Computed values

1. unsupported 6-cation-layer (010) slab cleaved from ferroelectric o-ZrO2 (Pca21), polar axis along c, 2 O replaced by NH on each surface per 27 Å² cell: r2SCAN+rVV10 (remark: the same calculation in HSE06 missed its lab check; sensitive to the arrangement of H; the k-mesh can miss a band edge) ionization energy from the bulk VBM averaged over both surfaces 6.19 eV
2. a free-standing (101) film of 8 cation layers cut from tetragonal (P42/nmc) Hf0.5Zr0.5O2, indexed on a 3.6 × 3.6 × 5.2 Å cell, Hf and Zr in alternate planes, in-plane lattice relaxed, with areas as cut, bare: r2SCAN+rVV10 (remark: the same calculation in HSE06 missed its lab check; the k-mesh can miss a band edge) IE from the bulk valence band edge (higher-E_vac face) 7.84 eV, IE from the bulk valence band edge (lower-E_vac face) 7.59 eV
3. freestanding (100)-oriented film of θ-phase Al2O3 (C2/m, 6 cation layers thick), +2% biaxially strained bare slab, indexed to a 11.8 × 2.9 × 5.6 Å cell: one-shot HSE06 on r2SCAN+rVV10 orbitals and geometries (remark: not checked against measurements; the k-mesh can miss a band edge) IP (average of both sides) 7.87 eV, depth of the conduction band minimum below the vacuum level, averaged over both faces 1.96 eV, computed VBM–CBM gap (counting any surface states) 5.9 eV
4. unsupported 5-cation-layer (111) slab cleaved from ferroelectric o-HfO2 (Pca21), c-axis polarization, per 45 Å² cell: 1 extra F⁻ on the positive side, 1 extra H⁺ on the negative side: r2SCAN+rVV10 (remark: not checked against measurements; sensitive to the arrangement of H; the k-mesh can miss a band edge) ionization potential of the positively poled surface 7.62 eV, IP (P⁻ surface) 6.19 eV, χ (P⁺ surface) 2.98 eV, EA (negative polar face) 1.55 eV, computed VBM–CBM gap (counting any surface states) 4.6 eV
5. unsupported (110) nanosheet of 10 cation layers taken from cubic rock-salt ZnO (Fm-3m), adsorbate-free: one-shot HSE06 on r2SCAN+rVV10 orbitals and geometries (remark: this method missed its lab check; the k-mesh can miss a band edge) ionization energy from the bulk VBM averaged over both surfaces 6.62 eV
6. (-201)-oriented freestanding β-Ga2O3 (C2/m) film 6 cation layers thick, 2×1 slab supercell, top and bottom each binding 1 H2O per 45 Å² cell, (hkl) in the 12.2 × 3.0 × 5.8 Å setting: one-shot HSE06 on r2SCAN+rVV10 orbitals and geometries (remark: this method missed its lab check; sensitive to the arrangement of H; the k-mesh can miss a band edge) ionization energy from the bulk VBM averaged over both surfaces 8.64 eV
7. free-standing (01-11) film of 6 cation layers cut from hexagonal (P-3m1) La2O3, 2×1 slab supercell, top and bottom each binding 1 NH3 per 55 Å² cell, (hkl) in the 3.9 × 3.9 × 6.1 Å setting: one-shot HSE06 on r2SCAN+rVV10 orbitals and geometries (remark: not checked against measurements; sensitive to the arrangement of H; the k-mesh can miss a band edge) IP (average of both sides) 5.49 eV, depth of the conduction band minimum below the vacuum level, averaged over both faces 0.98 eV, computed VBM–CBM gap (counting any surface states) 4.5 eV
8. freestanding (101)-oriented tetragonal Hf0.5Zr0.5O2 (P42/nmc) thin film with a thickness of 6 cation layers, indexed on a 3.6 × 3.6 × 5.2 Å cell, Hf and Zr in alternate planes, bare, doped with 2 Y for Hf and 1 O vacancy per 45 Å² cell, dopants in the second cation layer: one-shot HSE06 on r2SCAN+rVV10 orbitals and geometries (remark: not checked against measurements; the k-mesh can miss a band edge) ionisation energy at the face closer to the dopants 6.76 eV, ionization potential on the side away from the dopants 7.89 eV, χ (dopant-side surface) 1.53 eV, EA (far face) 2.66 eV, computed VBM–CBM gap (counting any surface states) 5.2 eV
9. substrate-free ultrathin film of anatase-type TiO2 (parent space group I41/amd, (101) orientation, 6 cation layers), adsorbate-free: HSE06 on r2SCAN+rVV10 geometries (remark: not checked against measurements; the k-mesh can miss a band edge) IP (average of both sides) 8.42 eV, depth of the conduction band minimum below the vacuum level, averaged over both faces 4.70 eV, computed VBM–CBM gap (counting any surface states) 3.7 eV
10. unsupported (100) nanosheet of 8 cation layers taken from cubic rock-salt MgO (Fm-3m), in-plane lattice constants optimized, areas taken before relaxation, unpassivated: one-shot HSE06 on r2SCAN+rVV10 orbitals and geometries (remark: this method missed its lab check; the k-mesh can miss a band edge) ionization energy from the bulk VBM averaged over both surfaces 6.18 eV